Calculated properties

Calculations on Ga3AsTe3 (space group R3m) (at 1.5 GPa) with PBEsol yield a mean density of states in a window of roughly ±0.2 eV centred on EF of 0.334 states/eV per atom.